Computed values

Fe8TiHf3 (R3m) ((10-10) in-plane biaxial strain of -0.75%) was studied in DFT (PBEsol) (remark: doubtful), where its average volume per atom equals 13.1 A^3/atom.
Pt3Ni4Cu (I4/mmm) (at 15 GPa) was studied in rVV10 (remark: doubtful), where its net magnetic moment μ equals 0.38 μB per atom.
Within BEEF-vdW, Zr3Ta5N6 (C2/m) (on the lattice of Ta5Nb3N6) is found to have a D(E) averaged from about 0.4 eV below to about 0.4 eV above E_F of 0.427 states/eV per atom.
SrB2O3F2 (P31m) was studied in HSE06 hybrid DFT, where its formation energy per atom equals -3.10 eV per atom.
CsLiO2 (C2/c) was studied in sX-LDA, where its calculated min. direct gap equals 4.138 eV.
SnInCu (P42/mmc) was studied in DFT-LDA, where its D(E) averaged from about 0.4 eV below to about 0.4 eV above E_F equals 0.343 states/eV per atom.
Zn2CdMgS4 (I-42m) was studied in DFT (PBEsol) (remark: without LO-TO splitting), where its maximum zone-center phonon frequency (no LO-TO splitting) equals 371 cm-1.
Within rigid-ion Morse (force field), Ni2GeO4 (Fd-3m) (+1.5% uniaxial deformation along [110]) is found to have an average volume per atom of 10.2 A^3/atom.